Computed values

- Ag3MnCr2Se6 (space group C2/m): DFT-r2SCAN average Bader volume of Ag 19.1 Å3, average Bader volume of Mn 11.6 Å3, average Bader volume of Cr 10.9 Å3, average Bader volume of Se 24.8 Å3
- Na3Tl3FeO8 (space group C2/m): DFT-r2SCAN average Bader volume of Na 8.3 Å3, average Bader volume of Tl 16.5 Å3, average Bader volume of Fe 7.3 Å3, average Bader volume of O 15.1 Å3
- SrCoNb2N4 (space group Cmcm): DFT-r2SCAN average Bader volume of Sr 14.5 Å3, average Bader volume of Co 9.1 Å3, average Bader volume of Nb 10.8 Å3, average Bader volume of N 12.2 Å3
- perovskite EuCrO3: r²SCAN+U average Bader volume of Eu 14.6 Å3, average Bader volume of Cr 7.2 Å3, average Bader volume of O 11.4 Å3